DFT results

At the HSE06 on r2SCAN geometries level, a Zn atom (bonded to 4 O; 3.90 Å from the defect) at an O vacancy with one H 2.3 Å away (charge -1; as H on metal; the missing O was bonded to 1 Ga and 3 Zn; the metals nearest to the vacant site are Ga at 1.5 Å, Zn at 1.7 Å, Zn at 1.7 Å, Zn at 2.6 Å and In at 3.4 Å) in amorphous In-Ga-Zn oxide (In:Ga:Zn = 1:3:6) (remark: such values missed their lab check; a learned potential made the glass; metals trap two of the electrons, and in HSE06 such forms are almost never as stable as charge +1) shows a ⁶⁷Zn quadrupole coupling constant (C_Q) of 20.8 MHz.

At the rev-vdW-DF2//r2SCAN+rVV10 level, the Ir(100) surface carrying 6.8 adsorbed fluorine atoms per nm², with no termination before adsorption (1.18 nm² cell) (remark: r2SCAN+rVV10 missed its lab check on level shifts) shows a work function of 6.28 eV and a change in surface work function compared with the surface before modification of 0.48 eV.

According to HSE06 on r2SCAN geometries, an O atom (bonded to 3 Ga; 2.46 Å from the defect) at an O vacancy holding one H (charge +1; as H on metal; the missing O was bonded to 3 Ga; nearest metals Ga at 1.8 Å, Ga at 2.1 Å, Ga at 2.4 Å, Ga at 3.2 Å and Ga at 3.5 Å) in Ga2O3 in the amorphous phase (remark: such values missed their lab check; a learned potential made the glass) has a ¹⁷O QCC (C_Q) of 6.04 MHz.

At the DFT-r2SCAN level, an O atom (bonded to 2 In and 1 Zn; 3.41 Å from the defect) at interstitial H (charge -1; as a hydroxyl; nearest metals Zn at 2.5 Å, In at 2.8 Å, In at 3.0 Å, In at 3.1 Å and Zn at 3.2 Å) in a-In–Ga–Zn–O with cation ratio In:Ga:Zn = 2:1:2 (remark: such values missed their lab check; a learned potential made the glass; metals trap two of the electrons, and in HSE06 such forms are almost never as stable as charge +1) shows a ¹⁷O QCC (C_Q) of 5.20 MHz and a η (EFG) of 0.52.

At the optB88-vdW//rev-vdW-DF2 level, the reaction Rh(C2H4)2(Cp)* → Rh(C2H4)2* + (Cp)* on Rh(111) precovered with 1.9 (Cp) per nm² (1.57 nm² cell) (remark: the same calculation in rev-vdW-DF2 missed its lab check on clean surfaces' barriers; only an estimate, as no saddle converged) shows a reaction barrier measured from the adsorbed reactant of 0.77 eV.

According to DD-PBE0 on HSE06 geometries, vanadium (V, which isn't a vacancy) on Si's site in beta-Si3N4 (P63/m) (charge 0, spin 1/2, about Cs symmetry, nucleus: Si with 4 N at 1.72 to 1.74 Å, 3.05 Å from the atom with the most spin, mean of 2 alike) has a net spin within the atom's Voronoi cell of 0.005 electrons.

At the ωB97M-V/SMD//B3LYP-D4 level, the aqueous cleavage of the Si-N bond of Si(OSi(OH)3)(OH)2-NHSiH3 (a cluster model of nitride with silica on it) by OH⁻ with N(CH3)4⁺ (3 further explicit waters, etchant at 1 mol/L, its parts already together, associative path) (remark: this method missed its lab check; ωB97M-V's Si-N barriers are far below those from measured etch rates) shows a gas-phase electronic contribution to the activation free energy at 25 °C of 53.0 kJ/mol, a continuum solvation contribution to the Gibbs energy of activation at 25 °C of -0.5 kJ/mol, a ZPE contribution to ΔG‡ at 25 °C of -3.1 kJ/mol, a thermal enthalpy contribution to ΔG‡ at 25 °C of -4.9 kJ/mol and an entropic contribution (−TΔS‡) to the Gibbs free energy of activation at 25 °C of 9.0 kJ/mol.

At the rev-vdW-DF2 level, Si3H8* dissociation to SiH3SiHSiH3* + H* on the (112) face of Si-terminated tetragonal MoSi2 carrying 1.8 C6H6 per nm² (1.65 nm² cell) shows a d(Si–H) at the transition state for the bond being cleaved of 1.82 Å, a transition-state imaginary-mode wavenumber with immobile slab atoms, sign dropped of 153 cm⁻¹, a total net Bader charge of the adsorbed species in the TS geometry of -0.50 e and a zero-point vibrational energy correction to the forward reaction barrier of -0.04 eV.

At the rev-vdW-DF2//r2SCAN+rVV10 level, the reaction HI(g) → I(surface) + 1/2 H2(g) on initially bare Ge(100), with buckled dimers (p(2×2)), after adsorbing 1.6 I per nm² (1.28 nm² cell) (remark: r2SCAN+rVV10 missed its lab check on metals) shows a mean energy of reaction for building up this coverage from zero of -1.47 eV.

According to DFT-r2SCAN, AlSb:Zn (F-43m, [Zn] = 1.1×10²¹ cm⁻³, 6.25% of the Al sublattice) (periodic array of neutral dopants, at the undoped r2SCAN+rVV10 lattice, no spin-orbit coupling) (remark: not checked against measurements) has an energy difference between the valence band edge and the Fermi level (Ev − EF) of 0.256 eV and a height of the conduction-band minimum (CBM) above the Fermi energy of 1.679 eV.

At the DFT-PBEsol level, the band of the umbrella of CH3 bonded to Si (3 modes per cell) at the reacting site after the step Si-H* + SiMe3Cl → Si-SiMe3* + HCl on Si(100)-(2×1), with one H on each dimer atom (1.2 nm² cell) (remark: not checked against measurements; the product may have lower forms) shows an infrared intensity per cell for polarization perpendicular to the surface of 4.4 km/mol.

According to r2SCAN ΔSCF on r2SCAN+rVV10 geometries, a C atom (bonded to 2 H and 2 C) of intact adsorbed (3-dimethylaminopropyl)dimethylindium on non-crystalline InGaZnO4 carrying 6.9 OH per nm² of surface (coverage 0.86 per nm²) (remark: not checked against measurements; one small patch, and a learned potential made the glass; the surface is metastable, as it has a lower form; partly dissociated, with a bond stretched by over 18%; a bond of the surface opens) has a core-level C 1s binding-energy shift (relative to C bonded to 2 H and 2 C in gaseous InMe2(dmp)) of -0.83 eV, an initial-state part of the C 1s shift (relative to C bonded to 2 H and 2 C in gaseous InMe2(dmp)) of 0.08 eV and a final-state (screening) part of the C 1s shift (relative to C bonded to 2 H and 2 C in gaseous InMe2(dmp)) of -0.91 eV.

According to transition-state theory on PBEsol with r2SCAN+rVV10's prefactor, a single Co atom adsorbed on a pseudomorphic Ir bilayer on Ru(0001) (remark: not checked against measurements; the added element's arrangement is assumed) has a jump rate per path along the easiest diffusion direction at 25 °C of 1.2e+07 s⁻¹, a jump rate per path along the easiest diffusion direction at 100 °C of 1.4e+08 s⁻¹, a jump rate per path along the easiest diffusion direction at 250 °C of 2.3e+09 s⁻¹ and a jump rate per path along the easiest diffusion direction at 400 °C of 1.1e+10 s⁻¹.

According to r2SCAN+rVV10, a vacuum-separated Hf0.5Zr0.5O2 (011) slab containing 8 cation layers and constructed from the monoclinic structure (space group P21/c) (Hf and Zr in alternate planes, with 3 HF taken up on each face per 38 Å² cell) (remark: not checked against measurements; sensitive to the arrangement of H) has a cation interlayer distance d_1,2, counted from the higher-vacuum-level face of 1.606 Å, a cation interlayer distance d_2,3, counted from the higher-vacuum-level face of 2.110 Å, a cation interlayer distance d_3,4, counted from the higher-vacuum-level face of 1.582 Å, a cation interlayer distance d_4,5, counted from the higher-vacuum-level face of 2.125 Å, a cation interlayer distance d_5,6, counted from the higher-vacuum-level face of 1.582 Å and a cation interlayer distance d_6,7, counted from the higher-vacuum-level face of 2.107 Å.

At the r2SCAN-D4/SMD//B3LYP-D4 level, the aqueous cleavage of the Al-O bond of Al(OH)2(H2O)-OSi(OH)3 (a cluster model of a silicate of Al) by HF with H3O⁺ (3 further explicit waters, etchant at 1 mol/L, its parts already together, a path on which the metal first binds the new group) (remark: this method missed its lab check; includes the metal's uptake of water; the metal may hold too few waters; forms with a further bridge, which can be much lower, were left out) shows a Gibbs energy change ΔG for forming the prereaction complex from the separated reactants at 25 °C of -65.0 kJ/mol and a G(TS3, Al-O breaking) − ΣG(isolated reactants) at 25 °C of -34.5 kJ/mol.

According to RPBE//r2SCAN+rVV10, the ligand transfer F* + SiHCl(CH3)2 → Cl* + SiHF(CH3)2, which hands Cl to a top In atom (originally bonded to 6 F) on InF3 (01-12) (1.17 nm² cell) (remark: r2SCAN+rVV10 missed its lab check on barriers; a more strongly bound state lies off this path) has an overall energy barrier, desorption included (largest energy rise from any state to any later state) of 0.57 eV.

According to ωB97M-V/C-PCM//B3LYP-D4, Si-Si bond oxidation by H2SO5 in water (silicon cluster model SiF3-SiH3) (3 further explicit waters, etchant at 1 mol/L, its parts already together, multistep oxidation) (remark: this method missed its lab check) has a Gibbs free energy barrier at 25 °C (largest rise from the reactants or any preceding minimum) of 88.7 kJ/mol and a log10 of the Eyring rate constant per bond (s⁻¹) at 25 °C and 1 M preassociated etchant of -2.7.

According to DFT-r2SCAN, a Ga atom (bonded to 4 O; 3.61 Å from the defect) at an O vacancy holding one H (charge +1; as H on metal; the missing O was bonded to 2 Ga and 1 Zn; nearest metals Zn at 1.9 Å, Ga at 2.0 Å, Ga at 3.1 Å, Zn at 3.3 Å and Zn at 3.5 Å) in amorphous Ga-Zn mixed oxide with a molar Ga-to-Zn ratio of 1:1 (remark: such values missed their lab check; a learned potential made the glass; the sign means little, as η is near 1) has a nuclear quadrupole coupling constant C_Q of ⁷¹Ga of 12.4 MHz and a η (EFG) of 0.90.

According to r2SCAN+rVV10 on rescaled r2SCAN geometries, one sulfur atom captured by a single vacancy in Al (Fm-3m, cubic) (vacancies in equilibrium, under 1 bar of S2, if no compound forms) (remark: not checked against measurements) has a base-10 logarithm of the solid solubility of sulfur at 100 °C in atoms per matrix atom of -3.8, a base-10 logarithm of the solid solubility of sulfur at 400 °C in atoms per matrix atom of -3.5 and a base-10 logarithm of the solid solubility of sulfur at 800 °C in atoms per matrix atom of -3.2.

At the r2SCAN+rVV10 level, a surface In atom (bonded to 5 O; 1.3 Å below the adsorbate-free surface's top heavy atom) beside reacted SiMe3Cl (split into C3H9Si (on O) and Cl (on In)) on hydroxylated bixbyite In2O3(111), with 3.4 bridging OH per nm² (coverage 0.56 per nm²) (remark: other products may be lower) shows a smallest bonded In–O distance of 2.07 Å and a longest In–O bond length of 2.22 Å.

According to rev-vdW-DF2, the elementary step CC(O)CHC(CF2)O* → CCCHC(CF2)O* + O* on the Al/Cu-terminated θ-CuAl2(101) surface (remark: this method missed its lab check) has a reaction barrier measured from the adsorbed reactant of 0.80 eV.

According to HSE06 on r2SCAN geometries, an In atom (bonded to 6 O; 3.68 Å from the defect) at an O vacancy holding one H (charge -1; as H on metal; the missing O was bonded to 3 Ga; nearest metals Ga at 1.6 Å, In at 2.2 Å, Ga at 2.3 Å, Ga at 2.9 Å and Ga at 3.4 Å) in amorphous In-Ga mixed oxide with a molar In-to-Ga ratio of 1:2 (remark: such values missed their lab check, which had only other elements; a learned potential made the glass; metals trap two of the electrons, and in HSE06 such forms are almost never as stable as charge +1; the sign means little, as η is near 1) has a ¹¹⁵In NMR quadrupolar coupling parameter C_Q of 79 MHz.

According to r2SCAN-D4//ωB97X-D3(BJ), the gas-phase dissociative electron attachment e⁻ + RuH(iPr-amd)(CO)2 → RuH(iPr-amd)(CO)⁻ + CO (iPr-amd: N,N'-diisopropylacetamidinato) (remark: not checked against measurements) has a reaction threshold energy from thermochemistry at 0 K of 1.05 eV.

According to PBEsol on r2SCAN geometries, an O vacancy (3.8 Å into the amorphous HfO2 from the electrode's outer plane; nearest its centre are Hf at 2.0 Å, Hf at 2.0 Å and Hf at 2.4 Å) in a stack of Ti3AlC(001)/a-HfO2/Ti3AlC(001) stack (remark: atoms' shifts narrowly missed their lab check; one small model of the interface; the stack's own moments are left out) has a defect-induced O 1s BE shift without final-state effects (mean of 2 atoms 2.7 Å from the defect center) of 0.04 eV, a defect-induced initial-state O 1s CLS of a single atom at 2.8 Å from the centre of the defect of 0.09 eV, a defect-induced O 1s BE shift without final-state effects (mean of 3 atoms 2.9 Å from the defect center) of 0.00 eV, a defect-induced initial-state O 1s CLS of a single atom at 3.3 Å from the centre of the defect of 0.03 eV, a defect-induced initial-state O 1s CLS of a single atom at 3.4 Å from the centre of the defect of -0.01 eV and a defect-induced initial-state Hf 4f CLS of a single atom at 3.6 Å from the centre of the defect of 0.04 eV.

At the HSE06 ΔSCF on r2SCAN+rVV10 geometries level, an S atom (in a molecule with no bond to the surface; bonded to H and C; accepting an H bond from O, donating an H bond to O) of intact adsorbed PhSH on hydroxylated α-Al2O3(0001), with 15.3 bridging OH per nm² (coverage 0.73 per nm²) (remark: its lab check passed, but had no case like this) shows a S 2p3/2 core-level binding energy (CLBE, from the surface's pre-adsorption vacuum level, aligned to one measured peak) of 167.94 eV.

According to PW6B95-D3(BJ)//ωB97X-D3(BJ), the gas-phase reaction Ru(cyclo[CHCHCHCHN])(EtCp) + C6H5OH → Ru(OC6H5)(cyclo[CHCHCHCHN]) + EtCpH (second reactant: a molecular model of a phenolic hydroxyl; surface modeled: an oxidised carbon mask, or a resist; EtCpH: 1-ethylcyclopentadiene) (remark: not checked against measurements; the new group bends back onto the metal, which a surface may not allow) has an enthalpy of reaction at 298 K of 234.1 kJ/mol.

According to RPBE//rev-vdW-DF2, SiCH3 adsorbate on RhSi(011) in the MnP structure type (axis setting b < a < c), Si-terminated and precovered with 13.9 F atoms per nm² (1.58 nm² cell) (remark: the same calculation in rev-vdW-DF2 missed its lab check on clean surfaces; the surface itself rearranges; the layer rearranges into a lower form than its reference; an adsorbed state may be short-lived; the search may have missed a lower arrangement of the layer; may include a further rebuilding of the surface; the layer is metastable) has an energy of formation from CH4(g), SiH4(g) and H2(g) of 1.49 eV and a shift in adsorption energy vs. the clean surface (positive if weaker) of 1.58 eV.

According to DFT-r2SCAN, an In atom (with a share of the trapped electrons; neighbours O at 2.15, 2.25, 2.26, 2.26 and 2.47 Å; nearest metal Zn at 2.60 Å; 4.14 Å from the defect) at interstitial H (charge -1; as a hydroxyl; nearest metals Zn at 2.5 Å, Zn at 2.5 Å, Zn at 2.7 Å, Ga at 2.8 Å and In at 3.1 Å) in a-In–Ga–Zn–O with cation ratio In:Ga:Zn = 1:1:2 (remark: a learned potential made the glass; it may ionize in a larger cell; metals trap two of the electrons, and in HSE06 such forms are almost never as stable as charge +1; includes a lasting rearrangement of the glass) has a change in s-orbital occupation in the atomic sphere relative to the same atom in the defect-free structure of 0.12.

According to HISS, an As dangling bond (backed by two Ga and one As) near the interface of Al2O3 on As-terminated GaAs(001) (1.2 Å into the GaAs from interface 1, the upper As-terminated (001) face of GaAs against Al2O3, total charge 0, reaction: As• + HF → As-F + H) (remark: one path at one site in one model; the dangling bond's spin starts on another atom; an end point may not be fully relaxed; not checked against measurements) has a ΔE of reaction, isolated reactants to isolated products of 1.23 eV.

According to HSE06 on r2SCAN+rVV10 geometries, polar orthorhombic (Pca21) HfO2 with Er on 6.25% of the cation sites and compensating vacancies on 1.56% of the O sites ((111) film at 0% biaxial strain, one quasi-random Hf30Er2O63 cell, uniform polarization reversal with oxygen crossing the cation planes, through Pbcm) (remark: 4f levels left out) has a theoretical VBM–CBM gap (at the transition state) of 4.8 eV.

According to DD-r2SCAN, the B_i defect in α-quartz SiO2 (P3221, trigonal) (net spin 0 μB at charge +1 and 1 μB at charge 0, in a metastable form at charge 0) (remark: one charge is never the lowest (negative U)) has a (+/0) donor level above the valence band of 8.46 eV and a (+/0) donor level below the conduction band of 2.12 eV.

According to LC-ωPBE-D3(BJ)/SMD//B3LYP-D4, the H3PO4-aided aqueous reaction of water with the SiGe model cluster GeH(SiH3)2-SiH3 that breaks the Ge–Si bond (3 further explicit waters, etchant at 1 mol/L, direct path with no adduct) (remark: this method missed its lab check) has a Gibbs energy change ΔG for forming the prereaction complex from the separated reactants at 25 °C of 32.7 kJ/mol and a ΔG(separated reactants → product complex) at 25 °C of 44.0 kJ/mol.